DFT results

* tetragonal NbAs(101) on an orthorhombic PdSe2(001) substrate: r2SCAN+rVV10 closest atomic contact across the interface 2.37 Å, interface dipole Δ -0.34 eV
* RuAl–ZnSe(110) interface: r2SCAN with HSE06 band edges (remark: this method failed a lab check: a barrier's change between two contacts on one III–V crystal; this method failed a lab check: a barrier's change between two nitrides or other such compounds on Si or Ge) electron injection barrier 1.19 eV, hole injection barrier 1.10 eV
* zircon-type YVO4(100)/α-GaGeTe(0001) heterojunction: r2SCAN+rVV10 with HSE06 band edges valence-band offset (YVO4 minus GaGeTe) -4.11 eV, conduction-band offset (YVO4 minus GaGeTe) -0.46 eV
* Sn–ZnO(000-1) interface: r2SCAN with HSE06 band edges (remark: this method failed its lab check) electron injection barrier -0.10 eV, hole injection barrier 2.60 eV
* cubic LaAlO3(110)/tetragonal ZnF2(110) heterojunction: r2SCAN+rVV10 with HSE06 band edges valence-band offset (LaAlO3 minus ZnF2) 2.12 eV, conduction-band offset (LaAlO3 minus ZnF2) 0.84 eV
* WSi2–diamond(110) interface: DFT-r2SCAN interfacial energy γ 5.00 J m⁻²
* MoSi2(110)/Si(001) interface with Pd substituted for Mo, 1.12×10¹⁴/cm²: DFT-r2SCAN (remark: another sort of site lies lower; a nearly equal site gives another shift; an idealized interface; this method failed its lab check) interfacial segregation energy relative to bulk MoSi2 -1.40 eV, dopant-induced shift of the electron Schottky barrier 0.04 eV
* LuSi–Si(001) interface, with interfacial Li: r2SCAN with HSE06 band edges (remark: this method failed its lab check) electron injection barrier 0.29 eV, hole injection barrier 0.83 eV